Ag2 Ni1 O2 Se2 Sr2 in I4/mmm, no. 139 | DFT (PBEsol) | ΔE_f: -1.30 eV per atom
CuPSe in Pnma | r2SCAN meta-GGA | ΔE_f: -0.19 eV per atom
bismuth arsenide (BiAs₃) in R3̄m, no. 166 | PET-OMAD-S (machine-learned potential) | ΔE_f: 0.03 eV per atom
Li1 Lu1 S1 Te1 in P3m1, no. 156 | HSE06 hybrid DFT | ΔE_f: -1.72 eV per atom
U2ReAl3 in P63/mmc | rVV10 | ΔE_f: -0.25 eV per atom
palladium platinum silicide (Pd₅Pt₃Si) in Imm2, no. 44 | PET-MAD-S 1.6 (machine-learned potential) | ΔE_f: -0.21 eV per atom
Li3Ag4Au4 in Cm | DFT (PBEsol) | ΔE_f: -0.28 eV per atom
scandium nickel antimonide (ScNi₂Sb) in P6₃/mmc, no. 194 | PET-OMat-S (machine-learned potential) | ΔE_f: -0.58 eV per atom
ordered Cd₀.₆Hg₀.₄S₀.₈Te₀.₂ in Imm2, no. 44 | DFT (PBEsol) | ΔE_f: -0.41 eV per atom
Y4GaAu3 in Cm | HSE06 hybrid DFT | ΔE_f: -0.86 eV per atom
Pd1 S4 Se1 Ta2 Te1 in Cm, no. 8 | r2SCAN+D3(BJ) | ΔE_f: -0.90 eV per atom
ordered MgAl₀.₅Ga₁.₅Te₄ in C2, no. 5 | r2SCAN meta-GGA | ΔE_f: -0.62 eV per atom